Relaxed structures from a DFT study of Ir(CH2CHCHCH2)Cp adsorbed on Ir(100)

They can include metastable forms and reference structures, such as a clean host or a free molecule. Learned potentials proposed many of the starting structures, and made any amorphous part.

A slab (C9H11Ir126), relaxed in rev-vdW-DF2 with the first 75 atoms held:
146
Lattice="13.643 0 0 0 13.643 0 0 0 27.5" pbc="T T F"
Ir 0 0 6
Ir 2.729 0 6
Ir 5.457 0 6
Ir 8.186 0 6
Ir 10.914 0 6
Ir 0 2.729 6
Ir 2.729 2.729 6
Ir 5.457 2.729 6
Ir 8.186 2.729 6
Ir 10.914 2.729 6
Ir 0 5.457 6
Ir 2.729 5.457 6
Ir 5.457 5.457 6
Ir 8.186 5.457 6
Ir 10.914 5.457 6
Ir 0 8.186 6
Ir 2.729 8.186 6
Ir 5.457 8.186 6
Ir 8.186 8.186 6
Ir 10.914 8.186 6
Ir 0 10.914 6
Ir 2.729 10.914 6
Ir 5.457 10.914 6
Ir 8.186 10.914 6
Ir 10.914 10.914 6
Ir 1.364 1.364 7.929
Ir 4.093 1.364 7.929
Ir 6.822 1.364 7.929
Ir 9.55 1.364 7.929
Ir 12.279 1.364 7.929
Ir 1.364 4.093 7.929
Ir 4.093 4.093 7.929
Ir 6.822 4.093 7.929
Ir 9.55 4.093 7.929
Ir 12.279 4.093 7.929
Ir 1.364 6.822 7.929
Ir 4.093 6.822 7.929
Ir 6.822 6.822 7.929
Ir 9.55 6.822 7.929
Ir 12.279 6.822 7.929
Ir 1.364 9.55 7.929
Ir 4.093 9.55 7.929
Ir 6.822 9.55 7.929
Ir 9.55 9.55 7.929
Ir 12.279 9.55 7.929
Ir 1.364 12.279 7.929
Ir 4.093 12.279 7.929
Ir 6.822 12.279 7.929
Ir 9.55 12.279 7.929
Ir 12.279 12.279 7.929
Ir 0 0 9.859
Ir 2.729 0 9.859
Ir 5.457 0 9.859
Ir 8.186 0 9.859
Ir 10.914 0 9.859
Ir 0 2.729 9.859
Ir 2.729 2.729 9.859
Ir 5.457 2.729 9.859
Ir 8.186 2.729 9.859
Ir 10.914 2.729 9.859
Ir 0 5.457 9.859
Ir 2.729 5.457 9.859
Ir 5.457 5.457 9.859
Ir 8.186 5.457 9.859
Ir 10.914 5.457 9.859
Ir 0 8.186 9.859
Ir 2.729 8.186 9.859
Ir 5.457 8.186 9.859
Ir 8.186 8.186 9.859
Ir 10.914 8.186 9.859
Ir 0 10.914 9.859
Ir 2.729 10.914 9.859
Ir 5.457 10.914 9.859
Ir 8.186 10.914 9.859
Ir 10.914 10.914 9.859
Ir 1.366 1.364 11.805
Ir 4.099 1.367 11.806
Ir 6.823 1.365 11.812
Ir 9.549 1.365 11.812
Ir 12.272 1.365 11.805
Ir 1.365 4.09 11.806
Ir 4.096 4.093 11.809
Ir 6.822 4.092 11.812
Ir 9.549 4.091 11.812
Ir 12.275 4.093 11.809
Ir 1.364 6.816 11.812
Ir 4.096 6.819 11.819
Ir 6.821 6.818 11.809
Ir 9.547 6.815 11.806
Ir 12.278 6.823 11.819
Ir 6.824 9.549 11.806
Ir 9.55 9.549 11.805
Ir 12.282 9.549 11.827
Ir 1.359 9.556 11.812
Ir 4.098 9.551 11.812
Ir 1.366 12.275 11.828
Ir 4.091 12.279 11.819
Ir 6.822 12.282 11.809
Ir 9.549 12.286 11.805
Ir 12.29 12.268 11.824
Ir 0 0.03 13.627
Ir 2.731 0.023 13.632
Ir 5.456 0.001 13.632
Ir 8.186 0.001 13.631
Ir 10.914 0 13.631
Ir -0.001 2.728 13.626
Ir 2.73 2.728 13.628
Ir 5.458 2.729 13.631
Ir 8.185 2.729 13.631
Ir 10.914 2.728 13.631
Ir 0.001 5.436 13.628
Ir 2.728 5.44 13.63
Ir 5.457 5.457 13.632
Ir 8.185 5.456 13.631
Ir 10.913 5.458 13.632
Ir 5.474 8.186 13.63
Ir 8.186 8.184 13.628
Ir 10.891 8.183 13.631
Ir 5.478 10.913 13.628
Ir 8.186 10.916 13.626
Ir 10.884 10.915 13.627
Ir 0.001 8.159 13.674
Ir 2.722 8.192 13.658
Ir 2.755 10.912 13.676
Ir 13.599 10.959 13.711
C 0.67 8.529 15.742
C 2.163 8.745 15.668
C 2.384 10.237 15.745
C 0.016 9.86 15.871
C 1.056 10.895 15.879
H 12.595 10.014 16.048
H 0.906 11.959 16.055
H 0.258 7.643 16.238
H 3.271 10.644 16.244
H 2.804 8.099 16.282
Ir 1.089 9.802 17.804
H 12.629 8.466 19.004
H 2.417 11.882 19.056
C 13.334 9.26 19.267
C 1.616 11.177 19.295
C 1.004 8.848 19.708
C 2.015 9.856 19.723
H 12.853 10.142 19.703
H 0.73 11.656 19.725
H 1.281 7.8 19.832
H 3.061 9.572 19.858

A slab (C9H11Ir126), relaxed in rev-vdW-DF2 with the first 75 atoms held:
146
Lattice="13.643 0 0 0 13.643 0 0 0 27.5" pbc="T T F"
Ir 0 0 6
Ir 2.729 0 6
Ir 5.457 0 6
Ir 8.186 0 6
Ir 10.914 0 6
Ir 0 2.729 6
Ir 2.729 2.729 6
Ir 5.457 2.729 6
Ir 8.186 2.729 6
Ir 10.914 2.729 6
Ir 0 5.457 6
Ir 2.729 5.457 6
Ir 5.457 5.457 6
Ir 8.186 5.457 6
Ir 10.914 5.457 6
Ir 0 8.186 6
Ir 2.729 8.186 6
Ir 5.457 8.186 6
Ir 8.186 8.186 6
Ir 10.914 8.186 6
Ir 0 10.914 6
Ir 2.729 10.914 6
Ir 5.457 10.914 6
Ir 8.186 10.914 6
Ir 10.914 10.914 6
Ir 1.364 1.364 7.929
Ir 4.093 1.364 7.929
Ir 6.822 1.364 7.929
Ir 9.55 1.364 7.929
Ir 12.279 1.364 7.929
Ir 1.364 4.093 7.929
Ir 4.093 4.093 7.929
Ir 6.822 4.093 7.929
Ir 9.55 4.093 7.929
Ir 12.279 4.093 7.929
Ir 1.364 6.822 7.929
Ir 4.093 6.822 7.929
Ir 6.822 6.822 7.929
Ir 9.55 6.822 7.929
Ir 12.279 6.822 7.929
Ir 1.364 9.55 7.929
Ir 4.093 9.55 7.929
Ir 6.822 9.55 7.929
Ir 9.55 9.55 7.929
Ir 12.279 9.55 7.929
Ir 1.364 12.279 7.929
Ir 4.093 12.279 7.929
Ir 6.822 12.279 7.929
Ir 9.55 12.279 7.929
Ir 12.279 12.279 7.929
Ir 0 0 9.859
Ir 2.729 0 9.859
Ir 5.457 0 9.859
Ir 8.186 0 9.859
Ir 10.914 0 9.859
Ir 0 2.729 9.859
Ir 2.729 2.729 9.859
Ir 5.457 2.729 9.859
Ir 8.186 2.729 9.859
Ir 10.914 2.729 9.859
Ir 0 5.457 9.859
Ir 2.729 5.457 9.859
Ir 5.457 5.457 9.859
Ir 8.186 5.457 9.859
Ir 10.914 5.457 9.859
Ir 0 8.186 9.859
Ir 2.729 8.186 9.859
Ir 5.457 8.186 9.859
Ir 8.186 8.186 9.859
Ir 10.914 8.186 9.859
Ir 0 10.914 9.859
Ir 2.729 10.914 9.859
Ir 5.457 10.914 9.859
Ir 8.186 10.914 9.859
Ir 10.914 10.914 9.859
Ir 1.367 1.37 11.806
Ir 4.093 1.367 11.809
Ir 6.819 1.367 11.819
Ir 9.551 1.37 11.812
Ir 12.28 1.363 11.819
Ir 1.365 4.095 11.812
Ir 4.092 4.094 11.812
Ir 6.818 4.093 11.809
Ir 9.549 4.096 11.806
Ir 12.283 4.093 11.809
Ir 1.365 6.821 11.812
Ir 4.091 6.821 11.812
Ir 6.815 6.819 11.806
Ir 9.549 6.821 11.804
Ir 12.286 6.821 11.805
Ir 1.365 9.543 11.805
Ir 4.093 9.546 11.809
Ir 6.824 9.55 11.82
Ir 9.548 9.553 11.827
Ir 12.267 9.561 11.824
Ir 1.364 12.28 11.805
Ir 4.09 12.279 11.806
Ir 6.816 12.278 11.812
Ir 9.556 12.273 11.812
Ir 12.275 12.28 11.828
Ir 0.023 0.003 13.632
Ir 2.728 0.002 13.628
Ir 5.44 0 13.63
Ir 0.001 2.728 13.632
Ir 2.729 2.73 13.631
Ir 5.457 2.728 13.632
Ir 8.186 2.745 13.63
Ir 10.913 2.749 13.628
Ir 0 5.457 13.631
Ir 2.729 5.457 13.631
Ir 5.456 5.457 13.631
Ir 8.184 5.457 13.628
Ir 10.916 5.457 13.626
Ir 0 8.186 13.631
Ir 2.728 8.185 13.631
Ir 5.458 8.185 13.632
Ir 8.183 8.162 13.632
Ir 10.914 8.155 13.627
Ir 0.03 10.914 13.627
Ir 2.728 10.913 13.626
Ir 5.436 10.916 13.628
Ir 10.913 0.026 13.675
Ir 8.158 10.915 13.675
Ir 10.959 10.87 13.712
Ir 8.192 13.637 13.658
C 8.537 11.594 15.749
C 8.753 13.087 15.67
C 10.245 13.308 15.741
C 9.868 10.935 15.858
C 10.899 11.98 15.889
H 10.019 9.873 16.045
H 11.963 11.828 16.061
H 10.65 0.551 16.243
H 7.649 11.177 16.236
H 8.109 0.089 16.281
Ir 9.793 12.006 17.802
H 8.182 10.12 19.026
H 12.053 13.026 19.034
C 9.069 10.707 19.279
C 11.242 12.336 19.282
H 9.875 10.109 19.715
H 11.59 11.391 19.711
C 8.85 12.068 19.711
C 9.995 12.922 19.711
H 9.867 0.356 19.838
H 7.853 12.493 19.843

A slab (C9H11Ir126), relaxed in rev-vdW-DF2 with the first 75 atoms held:
146
Lattice="13.643 0 0 0 13.643 0 0 0 27.5" pbc="T T F"
Ir 0 0 6
Ir 2.729 0 6
Ir 5.457 0 6
Ir 8.186 0 6
Ir 10.914 0 6
Ir 0 2.729 6
Ir 2.729 2.729 6
Ir 5.457 2.729 6
Ir 8.186 2.729 6
Ir 10.914 2.729 6
Ir 0 5.457 6
Ir 2.729 5.457 6
Ir 5.457 5.457 6
Ir 8.186 5.457 6
Ir 10.914 5.457 6
Ir 0 8.186 6
Ir 2.729 8.186 6
Ir 5.457 8.186 6
Ir 8.186 8.186 6
Ir 10.914 8.186 6
Ir 0 10.914 6
Ir 2.729 10.914 6
Ir 5.457 10.914 6
Ir 8.186 10.914 6
Ir 10.914 10.914 6
Ir 1.364 1.364 7.929
Ir 4.093 1.364 7.929
Ir 6.822 1.364 7.929
Ir 9.55 1.364 7.929
Ir 12.279 1.364 7.929
Ir 1.364 4.093 7.929
Ir 4.093 4.093 7.929
Ir 6.822 4.093 7.929
Ir 9.55 4.093 7.929
Ir 12.279 4.093 7.929
Ir 1.364 6.822 7.929
Ir 4.093 6.822 7.929
Ir 6.822 6.822 7.929
Ir 9.55 6.822 7.929
Ir 12.279 6.822 7.929
Ir 1.364 9.55 7.929
Ir 4.093 9.55 7.929
Ir 6.822 9.55 7.929
Ir 9.55 9.55 7.929
Ir 12.279 9.55 7.929
Ir 1.364 12.279 7.929
Ir 4.093 12.279 7.929
Ir 6.822 12.279 7.929
Ir 9.55 12.279 7.929
Ir 12.279 12.279 7.929
Ir 0 0 9.859
Ir 2.729 0 9.859
Ir 5.457 0 9.859
Ir 8.186 0 9.859
Ir 10.914 0 9.859
Ir 0 2.729 9.859
Ir 2.729 2.729 9.859
Ir 5.457 2.729 9.859
Ir 8.186 2.729 9.859
Ir 10.914 2.729 9.859
Ir 0 5.457 9.859
Ir 2.729 5.457 9.859
Ir 5.457 5.457 9.859
Ir 8.186 5.457 9.859
Ir 10.914 5.457 9.859
Ir 0 8.186 9.859
Ir 2.729 8.186 9.859
Ir 5.457 8.186 9.859
Ir 8.186 8.186 9.859
Ir 10.914 8.186 9.859
Ir 0 10.914 9.859
Ir 2.729 10.914 9.859
Ir 5.457 10.914 9.859
Ir 8.186 10.914 9.859
Ir 10.914 10.914 9.859
Ir 1.364 1.36 11.809
Ir 4.094 1.363 11.819
Ir 6.82 1.367 11.828
Ir 9.539 1.375 11.823
Ir 12.28 1.357 11.805
Ir 1.362 4.094 11.806
Ir 4.087 4.093 11.812
Ir 6.827 4.087 11.812
Ir 9.547 4.095 11.827
Ir 12.279 4.094 11.805
Ir 1.365 6.825 11.809
Ir 4.09 6.824 11.82
Ir 6.822 6.827 11.813
Ir 9.551 6.82 11.82
Ir 12.281 6.827 11.806
Ir 4.09 9.55 11.809
Ir 9.554 9.55 11.809
Ir 1.363 9.551 11.812
Ir 6.821 9.553 11.806
Ir 12.28 9.552 11.812
Ir 1.363 12.277 11.812
Ir 4.087 12.276 11.806
Ir 6.82 12.278 11.804
Ir 9.557 12.277 11.805
Ir 12.28 12.278 11.812
Ir 0 -0.001 13.631
Ir 2.729 -0.001 13.632
Ir 10.915 -0.001 13.631
Ir 0 2.727 13.626
Ir 2.708 2.729 13.628
Ir 10.945 2.728 13.627
Ir 0 5.459 13.628
Ir 2.712 5.457 13.631
Ir 10.938 5.46 13.632
Ir 0 8.187 13.631
Ir 2.729 8.185 13.632
Ir 5.458 8.202 13.631
Ir 8.185 8.206 13.629
Ir 10.915 8.185 13.632
Ir 0 10.914 13.631
Ir 2.727 10.914 13.631
Ir 5.455 10.914 13.628
Ir 8.187 10.914 13.626
Ir 10.915 10.914 13.631
Ir 5.454 13.619 13.631
Ir 8.186 13.612 13.627
Ir 5.428 2.729 13.674
Ir 8.232 2.684 13.712
Ir 5.465 5.45 13.66
Ir 8.184 5.482 13.676
C 5.795 3.401 15.743
C 6.027 4.891 15.669
C 7.521 5.096 15.742
C 7.118 2.729 15.861
C 8.165 3.76 15.87
H 7.259 1.663 16.029
H 9.228 3.599 16.05
H 4.903 2.996 16.236
H 5.392 5.538 16.288
H 7.936 5.973 16.253
Ir 7.087 3.776 17.803
H 5.732 1.666 18.963
H 9.19 5.055 19.071
C 6.537 2.354 19.237
C 8.478 4.256 19.296
H 7.414 1.851 19.656
H 8.949 3.355 19.7
C 6.144 3.661 19.711
C 7.165 4.659 19.742
H 5.1 3.948 19.85
H 6.895 5.705 19.903

A slab (C9H11Ir126), relaxed in rev-vdW-DF2 with the first 75 atoms held:
146
Lattice="13.643 0 0 0 13.643 0 0 0 27.5" pbc="T T F"
Ir 0 0 6
Ir 2.729 0 6
Ir 5.457 0 6
Ir 8.186 0 6
Ir 10.914 0 6
Ir 0 2.729 6
Ir 2.729 2.729 6
Ir 5.457 2.729 6
Ir 8.186 2.729 6
Ir 10.914 2.729 6
Ir 0 5.457 6
Ir 2.729 5.457 6
Ir 5.457 5.457 6
Ir 8.186 5.457 6
Ir 10.914 5.457 6
Ir 0 8.186 6
Ir 2.729 8.186 6
Ir 5.457 8.186 6
Ir 8.186 8.186 6
Ir 10.914 8.186 6
Ir 0 10.914 6
Ir 2.729 10.914 6
Ir 5.457 10.914 6
Ir 8.186 10.914 6
Ir 10.914 10.914 6
Ir 1.364 1.364 7.929
Ir 4.093 1.364 7.929
Ir 6.822 1.364 7.929
Ir 9.55 1.364 7.929
Ir 12.279 1.364 7.929
Ir 1.364 4.093 7.929
Ir 4.093 4.093 7.929
Ir 6.822 4.093 7.929
Ir 9.55 4.093 7.929
Ir 12.279 4.093 7.929
Ir 1.364 6.822 7.929
Ir 4.093 6.822 7.929
Ir 6.822 6.822 7.929
Ir 9.55 6.822 7.929
Ir 12.279 6.822 7.929
Ir 1.364 9.55 7.929
Ir 4.093 9.55 7.929
Ir 6.822 9.55 7.929
Ir 9.55 9.55 7.929
Ir 12.279 9.55 7.929
Ir 1.364 12.279 7.929
Ir 4.093 12.279 7.929
Ir 6.822 12.279 7.929
Ir 9.55 12.279 7.929
Ir 12.279 12.279 7.929
Ir 0 0 9.859
Ir 2.729 0 9.859
Ir 5.457 0 9.859
Ir 8.186 0 9.859
Ir 10.914 0 9.859
Ir 0 2.729 9.859
Ir 2.729 2.729 9.859
Ir 5.457 2.729 9.859
Ir 8.186 2.729 9.859
Ir 10.914 2.729 9.859
Ir 0 5.457 9.859
Ir 2.729 5.457 9.859
Ir 5.457 5.457 9.859
Ir 8.186 5.457 9.859
Ir 10.914 5.457 9.859
Ir 0 8.186 9.859
Ir 2.729 8.186 9.859
Ir 5.457 8.186 9.859
Ir 8.186 8.186 9.859
Ir 10.914 8.186 9.859
Ir 0 10.914 9.859
Ir 2.729 10.914 9.859
Ir 5.457 10.914 9.859
Ir 8.186 10.914 9.859
Ir 10.914 10.914 9.859
Ir 1.364 1.366 11.81
Ir 4.093 1.367 11.812
Ir 6.821 1.366 11.811
Ir 9.556 1.358 11.826
Ir 12.272 1.36 11.823
Ir 1.367 4.096 11.809
Ir 4.093 4.093 11.814
Ir 6.819 4.095 11.809
Ir 9.548 4.095 11.809
Ir 12.279 4.094 11.81
Ir 1.364 6.822 11.815
Ir 4.093 6.822 11.813
Ir 6.822 6.822 11.814
Ir 9.548 6.823 11.813
Ir 12.281 6.822 11.813
Ir 1.368 9.547 11.807
Ir 6.819 9.548 11.809
Ir 12.278 9.548 11.808
Ir 4.094 9.55 11.814
Ir 9.548 9.55 11.811
Ir 1.365 12.279 11.81
Ir 4.093 12.276 11.812
Ir 6.821 12.278 11.811
Ir 9.557 12.284 11.827
Ir 12.275 12.282 11.821
Ir 0.011 0.002 13.627
Ir 2.73 0.001 13.627
Ir 5.453 0.001 13.63
Ir 8.169 0 13.625
Ir 0.003 2.732 13.629
Ir 2.726 2.728 13.632
Ir 5.458 2.729 13.632
Ir 8.182 2.732 13.63
Ir 10.912 2.749 13.623
Ir 0 5.456 13.632
Ir 2.728 5.457 13.632
Ir 5.457 5.458 13.631
Ir 8.185 5.456 13.631
Ir 10.914 5.461 13.63
Ir 0 8.188 13.632
Ir 2.728 8.187 13.632
Ir 5.457 8.186 13.632
Ir 8.185 8.188 13.632
Ir 10.915 8.184 13.63
Ir 0.001 10.909 13.623
Ir 2.726 10.915 13.631
Ir 5.459 10.915 13.632
Ir 8.184 10.913 13.632
Ir 10.917 10.899 13.627
Ir 10.92 0.002 13.728
C 10.773 0.035 15.806
H 11.792 2.012 16.145
H 11.375 12.62 16.133
H 9.768 13.354 16.124
H 0.339 11.12 16.252
H 1.424 13.576 16.286
C 11.265 1.172 16.607
C 0.353 11.786 17.12
C 0.923 13.097 17.127
Ir 12.326 13.21 17.556
C 10.968 1.162 18.005
H 9.64 13.049 18.04
C 0.663 0.025 18.41
C 13.426 11.503 18.406
C 10.454 13.574 18.545
H 11.31 1.985 18.637
H 0.947 1.023 18.735
H 12.959 10.572 18.711
C 13.6 12.687 19.206
H 10.436 13.476 19.632
H 13.283 12.813 20.239
